Computed values

SmCuS2 [P2_1/c, monoclinic] / r2SCAN / EFG tensor eigenvalue Vzz for Cu 1.49 ×10²¹ V/m² / Cu quadrupolar asymmetry parameter ηQ 0.46 / magnitude of CQ(Cu) 7.95 MHz / Cu NQR frequency ν_NQR (highest line) 4.11 MHz
SrAg2V4O12 [P4/nbm, tetragonal] / r2SCAN / mean Ag Bader volume 18.6 Å3 / mean Sr Bader volume 16.3 Å3 / mean V Bader volume 7.6 Å3 / mean O Bader volume 15.7 Å3
Mg2Ag3Zn2 [C2/m, monoclinic] / r2SCAN / shear elastic modulus 25.9 GPa / Young's modulus 70.0 GPa / lateral contraction ratio ν 0.35 / mass per unit volume 7.14 g cm⁻³ / bulk modulus 79.8 GPa / universal elastic anisotropy index 7.4
YPt2In [P63/mmc] / r2SCAN / mean Y Bader volume 14.6 Å3 / mean Pt Bader volume 24.0 Å3 / mean In Bader volume 18.1 Å3
ScU3O10 [P-1, triclinic] / r²SCAN+U / elastic stiffness constant C44 73.3 GPa / elastic stiffness constant C55 84.4 GPa / elastic stiffness constant C66 102 GPa / elastic stiffness constant C14 -23.3 GPa / elastic stiffness constant C15 -10.8 GPa / elastic stiffness constant C16 4.7 GPa
La6Sn3O2 [I4/mmm] / r2SCAN / shortest La–O bond length 2.43 Å / shortest La–Sn bond length 3.28 Å
C16H20Cl2CuN4O10 [P-1] / r²SCAN+rVV10 / shear elastic modulus 9.0 GPa / Young's modulus 23.1 GPa / lateral contraction ratio ν 0.28 / mass per unit volume 1.90 g cm⁻³ / bulk modulus 16.8 GPa / universal elastic anisotropy index 1.0
TiVW4 [C2/m] / r2SCAN / plasma frequency 5.36 eV / rms electron group velocity at EF 4.51 ×10⁵ m/s / ρ0 × λ 8.80 ×10⁻¹⁶ Ω m² / smallest principal plasma frequency 5.10 eV / Drude plasma energy (maximum over directions) 5.70 eV / ρλ product along the best axis 8.18 ×10⁻¹⁶ Ω m²